Calculated properties

compound  space group  method  remark  electron effective mass [m_0]
Cd₄S₃Te  Pmn2₁  PBEsol+D3(BJ)  -  0.11
TaTlSrBaO₆  F4̄3m  HSE06  -  0.36
Hg₃SnMg₂Se₃Te₃  Cm  HISS  -  0.13
SnGeSTe  R3m  r2SCAN  -  0.23
Li₂Na₄PSb  Amm2  r²SCAN+SOC  -  0.16
Zn₃MgS₂Te₂  Amm2  HSE06  -  0.18
Pt₂PbSrBa₂O₆  Cm  HSE06  doubtful  0.44
Pt₃TeO₂Se₃  Cm  r²SCAN+rVV10  -  0.58